DFT results

Within ωB97X-D3(BJ), the pre-reaction complex of the gas-phase protolysis PtF<sub>6</sub> + (CH<sub>3</sub>)<sub>3</sub>CNH<sub>2</sub> → Pt((CH<sub>3</sub>)<sub>3</sub>CNH)F<sub>5</sub> + HF (2S+1 = 3) is found to have a Pt-F bond length (bond that breaks during the reaction) of 1.97 angstrom, a Pt–F Mayer BO (bond cleaved in the reaction) of 0.56, a H-N bond length (bond that breaks during the reaction) of 1.06 angstrom, a H–N Mayer BO (bond cleaved in the reaction) of 0.85, a r(Pt–N) for the bond made in the reaction of 3.30 angstrom and a bond order (Mayer) of the Pt–N bond formed on going from reactants to products of 0.02.

Within ωB97X-D3(BJ), an intermediate in the gas-phase formation of PtH<sub>4</sub>F<sub>2</sub> and SiH<sub>3</sub>F from PtH<sub>3</sub>F<sub>3</sub> and SiH<sub>4</sub> via ligand exchange (triplet, whose only reacting bonds are the old Pt-F and the new Si-F) is found to have a Pt-F bond length (bond that breaks during the reaction) of 2.33 angstrom, a Pt–F Mayer BO (bond cleaved in the reaction) of 0.09, a Si-H bond length (bond that breaks during the reaction) of 4.92 angstrom, a Si–H Mayer BO (bond cleaved in the reaction) of 0.00, a r(Pt–H) for the bond made in the reaction of 3.77 angstrom and a bond order (Mayer) of the Pt–H bond formed on going from reactants to products of 0.00.

Within ωB97X-D3(BJ), gas-phase ligand exchange between PtH<sub>3</sub>F<sub>3</sub> and AlH<sub>3</sub> to form PtH<sub>4</sub>F<sub>2</sub> and AlH<sub>2</sub>F (remark: a species has a lower, rearranged form) is found to have a bond length r(Pt–F) (reactant 1, reacting bond) of 1.92 angstrom, a Mayer's bond order for the reacting platinum-fluorine bond in the first-listed reactant of 0.74 and a Pt partial charge in the first reactant (Hirshfeld scheme) of 0.66 e.